Calculated properties

Q: What does DFT (PBEsol) give for randomly distributed Ni_Al substitutional defects in nickel monoaluminide (Pm-3m) (11.8 per 100 lattice sites, or 24% of the Al sites) (remark: a cell changed shape, which a film might not allow)?
A: The typical distance from Al to the nearest Al is 2.75 Å, the typical distance from Al to the nearest Ni is 2.41 Å and the typical distance from Ni to the nearest Ni is 2.46 Å.